First-principles data

Formula  Space group  Theory  Real part ε1 of the complex permittivity for 633 nm light  Imaginary relative permittivity (2nk) at 633 nm
La₆AsP₂Se₃  C2/m  r²SCAN+rVV10  4.9  0.98
ScZn₃  Fm-3m  r2SCAN meta-GGA  2.2  23